DFT results

Calculations on a NbVO₅(010) slab (Cm) (3.7 Å slab) with PBE yield an IP of 6.56 eV. Calculations on a TiSiO₄(110) slab (Imm2) (14.6 Å slab) with HSE06 yield an IP of 7.12 eV. Calculations on a tetragonal ZnF₂(110) slab (13.6 Å slab) with TPSS yield an IP of 8.20 eV. With PBE, we obtain for a Sb₂SeTe₂(010) slab (C2/m) (8.4 Å slab) an IP of 4.50 eV.